Calculated properties

amorphous InGaZnO<sub>4</sub>, Zn atom (with a share of the trapped electrons; neighbours O at 1.89 and 2.01 Å; nearest metal Ga at 2.48 Å; 1.63 Å from the defect) at an O vacancy (charge 0; the missing O was bonded to 1 Ga and 2 Zn; nearest metals Zn at 1.6 Å, Ga at 1.7 Å, Zn at 1.8 Å, Zn at 2.7 Å and Zn at 3.3 Å) by r2SCAN (remark: a learned potential made the glass) => Δn<sub>s</sub> in the atomic sphere relative to the same atom without the defect 0.06